{"formula": "CaNaAuGeS₄", "sg": "C2", "case": "-3% (010) biaxial strain", "xc": "GGA-PBEsol", "volume [Å³/atom]": 22}